Calculated properties

a free-standing (110) film of 6 cation layers cut from tetragonal (P42/nmc) ZrO2, indexed on a 3.6 × 3.6 × 5.2 Å cell, with 3 H2O taken up on each face per 26 Å² cell; r2SCAN on r2SCAN+rVV10 geometries (remark: not checked against measurements); energy relative to the bulk monoclinic (P21/c) phase and free H2O at 0 K -78.3 meV per cation; energy of the crystal that it was cut from relative to the bulk monoclinic (P21/c) phase 79.8 meV per cation
w-Al0.67Sc0.33N(0001) capacitor with RuO2-terminated SrRuO3(001) electrodes under short-circuit boundary conditions, 8 cation planes thick, ordered alloy with zigzag chains of the rarer cation, cubic perovskite SrRuO3 strained to fit the film, single domain; r2SCAN+rVV10 (remark: not checked against measurements; the electrode is strained by up to 6.2%; an electrode reconstructed; an interface reacted); out-of-plane strain in the film's middle (relative to the bulk at the same in-plane lattice) -1.0 %
CH3C(CH2)CH3* dissociation to CH3C(CH2)CH2* + H* at the (111) surface of molybdenum; harmonic transition-state theory on RPBE//rev-vdW-DF2; log10 of the forward rate constant in s⁻¹ (200 °C) 11.7; log10 of the forward rate constant in s⁻¹ (300 °C) 11.9; log10 of the forward rate constant in s⁻¹ (400 °C) 12.1; log10 of the backward rate constant in s⁻¹ (300 °C, per site at unit coverages) 7.2; log10 of the reaction probability per collision from the gas (300 °C) -4.1
a-InGaZnO4 (6.9 OH/nm²), C atom (in C8H25N4Zr; bonded to 3 H and N; one of 8 alike) of reacted Zr(NMe2)4 (turned into C8H25N4Zr (with H from the slab, on Ga and O)), adsorbed at an areal density of 0.86/nm²; PBEsol ΔSCF on r2SCAN+rVV10 geometries (remark: not checked against measurements; one small patch, and a learned potential made the glass; the surface is metastable, as it has a lower form; other products may be lower); core-level C 1s binding-energy shift (relative to C bonded to 3 H and N in gaseous Zr(NMe2)4) -0.67 eV